Calculated properties

Task: estimate the B3LYP-D4/C-PCM result for the first transition state in the aqueous cleavage of the Si-O bond of SiH3-OH by F⁻ (3 further explicit waters, etchant at 1 mol/L, associative path; at this point: Si-F forms).
Answer: magnitude of the imaginary frequency 107 cm-1

Task: estimate the DFT-r2SCAN result for germanium at the coincidence-lattice interface of rhodium (111) with the (0001) face of β-phase Si<sub>3</sub>N<sub>4</sub> (solute coverage 1 atom per 1.56 nm², 25:3 coincidence cell, 30° rotation, Si<sub>3</sub>N<sub>4</sub> strained 2% and 2%) (remark: this method missed its lab check; an idealized interface, with no sites tried inside the Si3N4; the host has moments that may be an artifact; the fracture surfaces are metastable).
Answer: Rice-Wang change in the work of separation per solute atom (negative if embrittling) (solute on the Rh fracture surface) -0.07 eV and change in the work of separation per area (solute on the Rh fracture surface) -0.01 J/m²

Task: estimate the r2SCAN molecular dynamics result for one impact of a neutral 15 eV Ar atom on initially clean buckled-dimer Si(100)-p(2×2) with 10.2 Cl atoms added per nm² (normal incidence, aimed at a point 0.1 Å from the middle of the widest gap between the top atoms, trajectory passing 0.29 Å from Cl 1.1 Å below the top and 0.60 Å from Si 3.0 Å below the top, slab at 0 K, depth measured down from the host's highest atom, negative above it) (remark: one trajectory, not a mean).
Answer: gain in potential energy (at 449.6 fs) 6.63 eV and gain in potential energy (at 491.6 fs) 6.63 eV

Q: What does LAK on r2SCAN geometries give for the F-43m InP host with lead incorporated at 1.56% of the indium lattice positions (3.1×10²⁰ cm⁻³) (ordered neutral dopants, r2SCAN+rVV10 lattice parameters of the pristine host, spin-orbit coupling neglected) (remark: not checked against measurements)?
A: The mean energy of the minority-spin Pb s level in the conduction band (above the valence band edge) is 1.67 eV, the bottom of the minority-spin Pb s level in the conduction band (above the valence band edge) is 1.58 eV, the top of the minority-spin Pb s level in the conduction band (above the valence band edge) is 1.72 eV, the filling of the minority-spin Pb s level in the conduction band is 0.0 % and the share on Pb of the minority-spin Pb s level in the conduction band is 27 %.

Q: What does PBE0-D3(BJ)//ωB97X-D3(BJ) give for the protolytic elimination of HCl from Hf(CH<sub>3</sub>O)Cl<sub>3</sub> + CH<sub>3</sub>OH to form Hf(CH<sub>3</sub>O)<sub>2</sub>Cl<sub>2</sub> in the gas phase (remark: the same calculation in ωB97M-V missed its lab check on activation energies; the saddle lies below the separated products)?
A: The activation enthalpy at 298 K (from separated reactants, singlet path) is 4.3 kJ/mol.

Task: estimate the harmonic transition-state theory on r2SCAN+rVV10//rev-vdW-DF2 result for the reaction Ru(C2H5)Cp(CO)2* → Ru(CH3CH)Cp(CO)2* + H* on Ru(10-15) precovered with 8.9 CO per nm² (1.69 nm² cell) (remark: the same calculation in rev-vdW-DF2 missed its lab check on clean surfaces' barriers; any barrier to entering the layer is left out; may be too fast, as any rise to the separated fragments isn't counted).
Answer: log10 of the reaction probability per collision from the gas (300 °C, if the layer doesn't block it) 0.0

Q: What does DFT-r2SCAN give for S<sub>O</sub> in monoclinic HfO<sub>2</sub> (P2<sub>1</sub>/c) (charge +2, at a 3-fold site of O, C1 symmetry, atom: the defect's S, with 1 O and 3 Hf as neighbours)?
A: The single-atom (Einstein) wavenumber (stiffest axis, with all other atoms held) is 467 cm-1, the single-atom (Einstein) wavenumber (middle axis, with all other atoms held) is 360 cm-1 and the single-atom (Einstein) wavenumber (softest axis, with all other atoms held) is 283 cm-1.

Task: estimate the LAK on r2SCAN geometries result for an O atom (bonded to 3 Ga; 1.91 Å from the defect) at an O vacancy (charge +2; the missing O was bonded to 1 In and 2 Ga; nearest metals Ga at 2.1 Å, Ga at 2.2 Å, In at 2.9 Å, In at 3.3 Å and Ga at 3.4 Å) in non-crystalline In-Ga oxide of metal composition In:Ga = 1:2 (remark: such values missed their lab check; a learned potential made the glass).
Answer: quadrupole coupling C_Q of ¹⁷O -3.10 MHz

Task: estimate the DFT-r2SCAN result for antipolar orthorhombic (Pbca) HfO2 with uncompensated vacancies on 3.12% of the O sites (clamped to the polar phase's (111) plane at +2% biaxial strain, in its own lowest orientation, Hf32O62 cell) (remark: not checked against measurements).
Answer: energy relative to the polar Pca21 film -5.8 meV per formula unit

Task: estimate the r2SCAN + transition-state theory result for H interstitial in amorphous Ga-Zn-O (Ga:Zn = 1:2) (simulation cell of 156 atoms, sample ID 3) (remark: a learned potential made the glass; the activation energy is too high, to judge by measurements).
Answer: log10 of the defect's diffusivity in cm²/s (at 100 °C, Fermi level at the conduction band minimum, with trapping at charge -1) -17.2

Q: What does HSE06-D3(BJ)//r2SCAN+rVV10 with a CCSD(T) cluster correction give for the etch step (*Ge)SiHF2 → *GeF + SiHF(g) (SiHF leaving) on H-terminated Ge(111) (one H per surface Ge atom) (1.25 nm² supercell) (remark: r2SCAN+rVV10 missed its lab check on barriers; the products lie above the transition state; the saddle covers only part of the step; the saddle may be that of another motion)?
A: The activation barrier is 2.97 eV and the overall barrier (largest rise from any state to a later one, desorption included) is 3.61 eV.

Q: What does HISS give for an O vacancy with added S near the interface of amorphous HfO2 on amorphous In2O3 (6.5 Å into the amorphous In2O3 from interface 1) (remark: one site in one model; a lower structure may be missing; not checked against measurements)?
A: The binding energy (positive if bound) relative to a free S atom (charge +2 before and after) is 2.55 eV, the binding energy (positive if bound) relative to a free S atom (Fermi level at mid-gap of amorphous In2O3) is 2.55 eV and the binding energy (positive if bound) relative to a free S atom (Fermi level at the CBM of amorphous In2O3) is 4.56 eV.

Task: estimate the DFT-r2SCAN result for the Mn-decorated Σ9 (221)[1-10] symmetric tilt grain boundary in fcc Rh (substitutional (Rh replaced), solute loading 1.15 atoms per nm²).
Answer: shortest Mn-Rh distance 2.67 Å, Bader charge of the Mn solute 0.92 e, expansion normal to the boundary, relative to the clean one 0.00 Å and magnetic moment of the Mn solute 3.69 μB

Q: What does r2SCAN+rVV10 give for the band of the bend of OH bonded to Si (mixed with the Si-O stretch of OH bonded to Si; the 2nd highest in wavenumber of 3 such; one mode per cell) at the reacting site after the step O-H* + SiPh(OMe)3 → O-SiPh(OMe)2* + MeOH on α-cristobalite SiO2(101) with 4.9 single silanols per nm² (1.6 nm² cell) (remark: such values missed their lab check in r2SCAN+rVV10; the product may have lower forms)?
A: The harmonic wavenumber is 925 cm-1.

Q: What does harmonic transition-state theory on optB88-vdW//rev-vdW-DF2 give for dissociation of adsorbed CH<sub>3</sub>NH into CH<sub>3</sub>N* and H* on Al-terminated ZrAl<sub>3</sub>(110) (D0₂₃ structure) (remark: the same calculation in rev-vdW-DF2 missed its lab check on barriers)?
A: The log10 of the forward rate constant in s⁻¹ (200 °C) is 0.5, the log10 of the forward rate constant in s⁻¹ (300 °C) is 2.7, the log10 of the forward rate constant in s⁻¹ (400 °C) is 4.3 and the log10 of the backward rate constant in s⁻¹ (300 °C, per site at unit coverages) is 2.8.

Task: estimate the rev-vdW-DF2 result for an ordered monolayer of the thiol C11H22S (R-SH → RS* + ½ H2, R = undec-10-enyl) on clean RuAl(110) surface (5.32 molecules per square nanometre, with 2 in the computational cell) (remark: this kind of calculation missed its lab check; r2SCAN+rVV10's magnetism here may be an artefact; such tilts were far too large).
Answer: mean tilt of the tails from the surface normal 25 degrees